First-principles data

* 4H-SiC (P63mc), Cl on C's site next to interstitial H, 4H polytype, charge +1, C1 symmetry, atom: the defect's H, with 1 Si as neighbours: r2SCAN meta-GGA on-site IFC along the stiffest principal axis (rest of the lattice fixed) 19.3 eV/Å², middle eigenvalue of the on-site force-constant matrix with all other atoms held fixed 6.97 eV/Å², on-site force constant along the softest direction (all other atoms fixed) 6.03 eV/Å², harmonic ZPE(H) − ZPE(D) 89 meV
* C (Fd-3m), defect pair of the H interstitial and a C self-interstitial (H_i–C_i), charge +1, Cs symmetry, atom: the defect's C, with 1 H and 3 C as neighbours: r2SCAN meta-GGA on-site IFC along the stiffest principal axis (rest of the lattice fixed) 95.9 eV/Å², middle eigenvalue of the on-site force-constant matrix with all other atoms held fixed 69.5 eV/Å², on-site force constant along the softest direction (all other atoms fixed) 50.3 eV/Å²
* alpha-quartz SiO2 (P3221), C on O's site, charge +2, C1 symmetry, atom: the defect's C, with 1 O and 2 Si as neighbours: r2SCAN meta-GGA (remark: further local modes may be missing) on-site IFC along the stiffest principal axis (rest of the lattice fixed) 60.8 eV/Å², middle eigenvalue of the on-site force-constant matrix with all other atoms held fixed 26.7 eV/Å², on-site force constant along the softest direction (all other atoms fixed) 12.8 eV/Å²
* bixbyite In2O3 (Ia-3), vacancy of In next to interstitial H, charge -2, C1 symmetry, atom: the defect's H, with 1 O as neighbours: r2SCAN meta-GGA on-site IFC along the stiffest principal axis (rest of the lattice fixed) 38.2 eV/Å², middle eigenvalue of the on-site force-constant matrix with all other atoms held fixed 3.43 eV/Å², on-site force constant along the softest direction (all other atoms fixed) 1.98 eV/Å², harmonic ZPE(H) − ZPE(D) 86 meV
* 2H-AlN, defect pair of a Mg substitutional on Al and a Be substitutional on Al (Mg_Al–Be_Al), charge 0, C1 symmetry, atom: the defect's Be, with 3 N as neighbours: r2SCAN meta-GGA on-site IFC along the stiffest principal axis (rest of the lattice fixed) 13.8 eV/Å², middle eigenvalue of the on-site force-constant matrix with all other atoms held fixed 11.6 eV/Å², on-site force constant along the softest direction (all other atoms fixed) 6.04 eV/Å²
* zinc-blende GaAs (F-43m), defect pair of the H interstitial and the H interstitial (H_i–H_i), charge 0, Cs but nearly D2d symmetry, atom: one of the defect's two H, with 1 H as neighbours: r2SCAN meta-GGA on-site IFC along the stiffest principal axis (rest of the lattice fixed) 32.3 eV/Å², middle eigenvalue of the on-site force-constant matrix with all other atoms held fixed 1.46 eV/Å², on-site force constant along the softest direction (all other atoms fixed) 0.53 eV/Å², harmonic ZPE(H) − ZPE(D) 57 meV
* diamond cubic Si, C substitutional (C_Si), charge 0, Td symmetry, atom: the defect's C, with 4 Si as neighbours: r2SCAN meta-GGA on-site IFC along the stiffest principal axis (rest of the lattice fixed) 13.5 eV/Å², middle eigenvalue of the on-site force-constant matrix with all other atoms held fixed 13.5 eV/Å², on-site force constant along the softest direction (all other atoms fixed) 13.2 eV/Å²
* monoclinic HfO2, defect pair of a Nb substitutional on Hf and a C substitutional on O (Nb_Hf–C_O), charge +2, at a 3-fold site of O, C1 symmetry, atom: the defect's C, with 1 O, 1 Nb and 1 Hf as neighbours: r2SCAN meta-GGA on-site IFC along the stiffest principal axis (rest of the lattice fixed) 29.7 eV/Å², middle eigenvalue of the on-site force-constant matrix with all other atoms held fixed 18.1 eV/Å², on-site force constant along the softest direction (all other atoms fixed) 6.78 eV/Å²